* trigonal ScRuB in P31m, neutral vacancy on the B sublattice (VB) (9-fold site), periodic cell with 27 atoms: PBEsol mean outward shift of the defect site's first shell of neighbours 0.031 Å, largest shift of a host atom 0.066 Å
* monoclinic In$_2$Si$_2$O$_7$ in C2/m, neutral Si-on-In antisite (SiIn), periodic cell with 33 atoms: PBE mean outward shift of the defect site's first shell of neighbours -0.367 Å, largest shift of a host atom 0.724 Å
* trigonal In$_3$GaN$_4$ in P3m1, neutral vacancy on the N sublattice (VN) (site 3 of 4), periodic cell with 32 atoms: PBE mean outward shift of the defect site's first shell of neighbours -0.055 Å, largest shift of a host atom 0.070 Å
* orthorhombic TiSi$_2$O$_6$ in C222, neutral vacancy on the Si sublattice (VSi), periodic cell with 36 atoms: PBEsol mean outward shift of the defect site's first shell of neighbours -0.297 Å, largest shift of a host atom 1.210 Å
* tetragonal Zr$_2$CN in P4/mmm, neutral vacancy on the Zr sublattice (VZr) (next to 2 C and 4 N), periodic cell with 32 atoms: r²SCAN mean outward shift of the defect site's first shell of neighbours 0.124 Å, largest shift of a host atom 0.129 Å
* cubic NaSb$_2$ in Fd-3m, neutral Na-on-Sb antisite (NaSb), periodic cell with 48 atoms: r²SCAN (remark: doubtful: the cell's symmetry or starting geometry may have kept it from a lower structure) mean outward shift of the defect site's first shell of neighbours -0.004 Å, largest shift of a host atom 0.135 Å
* C15 Laves phase TaV$_2$, neutral vacancy on the vanadium sublattice (v$_{V}$), periodic cell with 24 atoms: PBEsol mean outward shift of the defect site's first shell of neighbours -0.150 Å, largest shift of a host atom 0.170 Å
* face-centered cubic Pt, neutral vacancy (VPt), periodic cell with 27 atoms: PBE mean outward shift of the defect site's first shell of neighbours -0.063 Å, largest shift of a host atom 0.063 Å
* orthorhombic Si$_4$Ge$_3$Sn in Pmm2, neutral vacancy on the Si sublattice (VSi) (site 3 of 4), periodic cell with 32 atoms: LDA mean outward shift of the defect site's first shell of neighbours -0.296 Å, largest shift of a host atom 0.443 Å
* orthorhombic Cd$_2$GaTaP$_4$ in Pmm2, neutral Ga-on-Ta antisite (GaTa), periodic cell with 32 atoms: PBEsol mean outward shift of the defect site's first shell of neighbours -0.002 Å, largest shift of a host atom 0.123 Å
* BaSrNiAsO6 in F-43m, neutral Ba vacancy, 40-atom cell: PBEsol mean outward shift of the defect site's first shell of neighbours 0.050 Å, largest shift of a host atom 0.103 Å
* monoclinic HgZnSeSO$_8$ in Pm, neutral vacancy on the O sublattice (VO) (site 3 of 6), periodic cell with 24 atoms: PBEsol mean outward shift of the defect site's first shell of neighbours -0.191 Å, largest shift of a host atom 0.261 Å
* monoclinic In$_3$Al$_5$P$_8$ in Cm, neutral Al-on-P antisite (AlP) (site 7 of 8), periodic cell with 32 atoms: PBEsol mean outward shift of the defect site's first shell of neighbours 0.148 Å, largest shift of a host atom 0.190 Å
* SnGe2Si3N8 in Pm, neutral N vacancy (site 8 of 8), 28-atom cell: PBE mean outward shift of the defect site's first shell of neighbours 0.015 Å, largest shift of a host atom 0.039 Å
* WMoO6 in P4/nmm, neutral O vacancy (next to 1 Mo), 32-atom cell: PBEsol mean outward shift of the defect site's first shell of neighbours 0.604 Å, largest shift of a host atom 0.604 Å
* orthorhombic Na$_2$ZnBr$_4$ in Pnma, neutral vacancy on the Na sublattice (VNa) (site 2 of 2), periodic cell with 28 atoms: PBEsol mean outward shift of the defect site's first shell of neighbours -0.072 Å, largest shift of a host atom 0.201 Å
* cubic SrTiO$_3$, neutral vacancy on the O sublattice (VO), periodic cell with 35 atoms: PBEsol mean outward shift of the defect site's first shell of neighbours 0.150 Å, largest shift of a host atom 0.261 Å
* trigonal ScAl$_2$N$_3$ in P-3m1, neutral Al-on-Sc antisite (AlSc), periodic cell with 36 atoms: PBE mean outward shift of the defect site's first shell of neighbours -0.063 Å, largest shift of a host atom 0.148 Å
* spinel ZnIn$_2$S$_4$, neutral vacancy on the S sublattice (VS), periodic cell with 28 atoms: PBE mean outward shift of the defect site's first shell of neighbours 0.026 Å, largest shift of a host atom 1.302 Å
* C54 TiSi2 in Fddd, neutral Ti vacancy, 36-atom cell: PBE mean outward shift of the defect site's first shell of neighbours -0.042 Å, largest shift of a host atom 0.132 Å
* NbMoGe4 in Pmc21, neutral Nb vacancy, 24-atom cell: PBEsol mean outward shift of the defect site's first shell of neighbours -0.020 Å, largest shift of a host atom 0.297 Å
* monoclinic ScInAl$_2$N$_4$ in P2/m, neutral vacancy on the N sublattice (VN) (next to 3 Al, 1 In and 2 Sc), periodic cell with 32 atoms: PBEsol mean outward shift of the defect site's first shell of neighbours 0.052 Å, largest shift of a host atom 0.285 Å
* rhombohedral MgZnSe$_2$ in R3m, neutral vacancy on the Zn sublattice (VZn), periodic cell with 28 atoms: PBEsol mean outward shift of the defect site's first shell of neighbours -0.044 Å, largest shift of a host atom 0.242 Å
* β1-NiZn, neutral Zn-on-Ni antisite (ZnNi), periodic cell with 32 atoms: PBEsol mean outward shift of the defect site's first shell of neighbours 0.026 Å, largest shift of a host atom 0.059 Å